Q: What does r2SCAN+rVV10 give for the etch step (*O)3SiF + H2O(g) → (*O)2SiF(OH) + *OH (H2O breaking the Si-O back bond) on amorphous SiO2 with 4.1 F per nm² (at the Si that starts bonded to F at 1.56, O at 1.61, O at 1.62 and O at 1.64 Å, whose 1.62 Å bond breaks, 1.45 nm² cell) (remark: one patch of a glass that a learned potential made; one site of one small amorphous model; the surface is metastable, as it has a lower form; charges from the smooth valence density)?
A: The net charge of the gas-derived atoms at the transition state from Bader analysis is -0.01 e and the total Bader charge of the gas-derived atoms in the adsorbed product state is -0.09 e.

Q: What does r2SCAN+rVV10 give for the etch step Cl2(g) → Cl (on 1 In and 1 O) + Cl (on 2 In), with the surface's In-O parted (Cl2 breaking its Cl-Cl bond) on bare C-type (bixbyite) In$_{2}$O$_{3}$(111) (1.78 nm² cell) (remark: charges from the smooth valence density)?
A: The net charge of the gas-derived atoms at the transition state from Bader analysis is -0.37 e and the total Bader charge of the gas-derived atoms in the adsorbed product state is -0.51 e.

Q: What does r2SCAN+rVV10 give for the etch step (*N)2Si(OH)2 + H2O(g) → (*N)Si(OH)3 + *NH (H2O breaking the Si-N back bond; once the site has reacted with 1 H2O) on β-Si$_{3}$N$_{4}$(10-10) surface with 4.5 NH$_{2}$ groups and 4.5 NH groups per nm² (1.32 nm² cell) (remark: charges from the smooth valence density)?
A: The net charge of the gas-derived atoms at the transition state from Bader analysis is -0.20 e and the total Bader charge of the gas-derived atoms in the adsorbed product state is -0.37 e.